Simulation summary

With vdW-DF-cx, we obtain for La2CuAl [No. 123] a formation energy of -0.18 eV per atom.